{"formula": "orthorhombic antimony trisulfide", "case": "lead-for-antimony substitution, Wyckoff position 4c, 6-fold coordinated by S, mean distance 2.84 Å, elemental reservoirs", "xc": "rev-vdW-DF2 with HSE06 band edges", "remark": "not checked against measurements", "defect formation energy with EF halfway between the VBM and CBM [eV]": -0.45, "q minimizing the formation energy E_f(q) at EF = Eg/2 above the VBM [e]": -1}
{"formula": "reactant complex of the gas-phase reaction MoH2Cp2 + SiH(OSiH3)3 → MoH(Si(OSiH3)3)Cp2 + H2", "case": "singlet; second reactant: a molecular model of a hydride; surface modeled: silica", "xc": "r2SCAN-D4//ωB97X-D3(BJ)", "remark": "not checked against measurements", "relative enthalpy ΔH at 298 K (isolated reactants taken as zero) [kJ/mol]": -26.2}
{"formula": "aqueous oxidation of the Si-Si bond of SiF-Si at a corner of a ten-atom cage cut from silicon and capped with H, as on a (111) face (a cluster model of silicon) by H2SO5", "case": "extra explicit H2O: 3, etchant: 1 M and preassociated, oxidation: single-step", "xc": "ωB97M-V/C-PCM//B3LYP-D4", "remark": "this method missed its lab check", "reactant-complex free energy at 25 °C, referenced to the free reactants [kJ/mol]": 34.2, "Gibbs energy of the transition state relative to the separated reactants (2 Si-O bonds form, Si-Si breaks, O-O breaks and 2 H transfers, 25 °C) [kJ/mol]": 140.5, "free energy of the product complex with respect to the isolated reactants at 25 °C [kJ/mol]": -472.4}
{"formula": "silanol-terminated SiO2 (α-cristobalite, (101) face) with 4.9 single ≡Si–OH sites per nm²", "case": "Hf atom (in C2H3Cl2HfO2; bonded to 2 O and 2 Cl, and to 2 O of the surface) of the adsorbed product of the step O-HfCl3* + AcOH → O-HfCl2(OAc)* + HCl (earlier: HfCl4 binds at O-H and loses Cl as HCl), adsorbate coverage of 0.61 per nm²", "xc": "PBEsol ΔSCF on r2SCAN+rVV10 geometries", "remark": "its lab check passed, but had no case like this; its calibration, in a metal, may not carry over; the product may have lower forms; less sure for a transition metal in a compound", "Hf 4f7/2 binding energy (referenced to the vacuum level of the adsorbate-free surface, calibrated to one measured line) [eV]": 22.82}
{"formula": "amorphous Hf2Si2O5N2", "case": "one H2 molecule", "xc": "r2SCAN+rVV10", "remark": "not checked against measurements; a learned potential made the glass; in some cells what the saddle joins is unconfirmed, or the barrier is only a lower bound for its path", "median permeation barrier over 5 cells (highest point on the lowest-barrier path through the glass, relative to the free gas) [eV]": 1.01, "ZPE-corrected Ea for permeation (energy maximum on the lowest-barrier route through the amorphous solid, relative to the free gaseous permeant, median of 5 cells) [eV]": 1.16, "median diffusion barrier over 5 cells (highest point on the lowest-barrier path through the glass, relative to the lowest-energy site) [eV]": 1.13, "ZPE-corrected Ea for diffusion (energy maximum on the lowest-barrier route through the amorphous solid, relative to the deepest site, median of 5 cells) [eV]": 1.12}
{"formula": "rhodium aluminide", "sg": "Pm-3m", "case": "vacancy-mediated titanium diffusion, replacing aluminum, with an aluminum-site vacancy as its partner", "xc": "optB86b-vdW on r2SCAN geometries", "remark": "the same calculation in r2SCAN missed its lab check", "extrinsic diffusion activation energy (fixed vacancy concentration) [eV]": 2.61}
{"formula": "reaction of HCl with Ti(OH)2F–OTi(OH)3 (model compound for TiO2) that cleaves the Ti–O linkage in aqueous solution", "case": "3 extra explicit H2O, [preassociated etchant] = 1 M, via initial coordination of the entering group to the metal", "xc": "ωB97M-V/SMD//B3LYP-D4", "remark": "this method missed its lab check; includes the metal's uptake of water; the metal may hold too few waters; forms with a further bridge, which can be much lower, were left out", "reactant-complex free energy at 25 °C, referenced to the free reactants [kJ/mol]": -43.6, "Gibbs free energy of the first transition state (Ti-Cl bond formation) relative to the separated reactants at 25 °C [kJ/mol]": -1.7, "Gibbs free energy of the intermediate (bond intact, new non-water ligand on the metal) relative to the separated reactants at 25 °C [kJ/mol]": -35.8, "Gibbs free energy change ΔG on going from the separated reactants to the second TS (Ti–O scission) at 25 °C [kJ/mol]": -3.7, "free energy of the product complex with respect to the isolated reactants at 25 °C [kJ/mol]": -19.3}
{"formula": "rhombohedral BaTiO3", "sg": "R3m", "case": "Sc on Ba's site", "xc": "r2SCAN with HSE06 band edges", "remark": "a further charge may be stable; this method missed its lab check", "highest stable charge state [e]": 1, "minimum stable charge state [e]": 0.00}
{"formula": "hydroxylated (111)-oriented slab of bixbyite Y2O3 with 3.1 bridged OH groups per nm²", "case": "C atom (in C2H6In; bonded to 3 H and In; C-In 2.17 Å) of the adsorbed product of the step O-H* + InMe3 → O-InMe2* + CH4, adsorbate coverage of 0.52 per nm²", "xc": "r2SCAN+rVV10", "remark": "the product may have lower forms", "length of the C–H bond [Å]": 1.09, "vertical distance above the highest heavy atom of the adsorbate-free surface [Å]": 2.2}
{"formula": "bare ruthenium (0001) substrate", "case": "band of the antisymmetric Ru-C stretch of CH bonded to two C and Ru (mixed with the skeletal bend at CH bonded to two C and Ru; 2 modes per cell) at the reacting site after the step RuCp2 → C10H9Ru* + H* (RuCp2 dissociates at a C-H bond of a ring), 1.0 nm² surface cell", "xc": "GGA-PBEsol", "remark": "the product may have lower forms", "average length of the stretching bonds [Å]": 2.169}
{"formula": "AlAs", "sg": "F-43m", "case": "interstitial H at the As core of the 30° Shockley partial, Burgers vector 1/6⟨112⟩, line along ⟨110⟩, glide plane (111), core structure: glide set, with its core atoms paired along the line, one defect per 16.1 Å of line", "xc": "r²SCAN", "nearest-neighbour distance of H in the bulk, charge state -1 [Å]": 1.85, "q_Löwdin(H), bulk, defect charge -1 [e]": -0.24}
{"formula": "substitutional iridium impurity on a host site 0.7 Å below the stepped (211) face of rhodium", "xc": "rev-vdW-DF2", "h_Ir above the clean-surface top atomic plane [Å]": -0.75, "shift of Ir from its lattice site [Å]": 0.03, "shortest Ir–Rh distance [Å]": 2.63, "Ir Bader charge [e]": -0.13, "maximal displacement magnitude among host atoms [Å]": 0.02}
{"formula": "Si vacancy decorated with 2 H atoms near the interface of SiO2 on Si-strained Si0.75Ge0.25(001)", "case": "z = 3.5 Å into Si0.75Ge0.25, with z = 0 at interface 1", "xc": "HISS", "remark": "one site in one model; one charge is only metastable; the same calculation in HSE06 missed its lab check", "(-1/-2) charge transition level above the VBM of Si0.75Ge0.25 [eV]": 1.30}
{"formula": "CH3 adsorbed on Ni-terminated δ-Ni2Si(100) (axes b < a < c) precovered with 5.7 CO per nm²", "case": "supercell area of 1.05 nm²", "xc": "rev-vdW-DF2", "shortest interfacial C–Si bond, adsorbate C to surface Si [Å]": 1.95, "shortest interfacial C–Ni bond, adsorbate C to surface Ni [Å]": 2.27, "maximum C-H bond length within the adsorbate [Å]": 1.13}
{"formula": "an N vacancy near the interface of Al2O3 on Al0.25Ga0.75N(0001)", "case": "6.1 Å into the Al0.25Ga0.75N from interface 2, the N face, (000-1), of Al0.25Ga0.75N against Al2O3, at a site bonded to 1 Al + 3 Ga", "xc": "r²SCAN", "remark": "one site in one model; a metastable level in HSE06; the same calculation in HSE06 missed its lab check", "(+3/+2) charge transition level above the VBM of Al0.25Ga0.75N [eV]": 0.16, "(+2/+1) charge transition level above the VBM of Al0.25Ga0.75N [eV]": 0.05}
{"formula": "ditantalum silicide", "sg": "I4/mcm", "case": "isolated 1.76 nm thick (101) slab, atomic layers: 27, termination: Ta on Si (both faces), unrelaxed first interlayer spacing: 0.34 Å, temperature: 300 K, current direction: [1-1-1]", "xc": "r²SCAN", "remark": "not checked against measurements", "conductance per unit width in the ballistic limit [G₀/nm]": 5.93, "area-normalized ballistic conductance [×10¹⁵ S/m²]": 0.261, "ballistic conductance per unit area relative to bulk": 0.571, "(σ/τ)/(σ/τ)_bulk at equal constant τ": 0.253}